Q: What does transition-state theory on r2SCAN+rVV10 (no better than guessing on published processes) give for the initial uptake of MoO2Cl2 with no inhibitor on bare Ru(0001) as against amorphous HfO2 with 6.7 × 10¹⁴ OH/cm² (p_precursor = 10 Pa) (remark: this method missed its lab check on sticking probabilities; first steps on ideal surfaces, not a film's selectivity; one patch of a glass that a learned potential made; this approach missed its lab check on selectivity; uptake on Ru(0001) may be too high)?
A: The log10 of the uptake rate on Ru(0001) over that on HfO2 (250 °C) is 0.0, the log10 of the uptake rate on Ru(0001) over that on HfO2 (400 °C) is 0.0 and the log10 of the uptake rate on Ru(0001) over that on HfO2 (550 °C) is 0.0.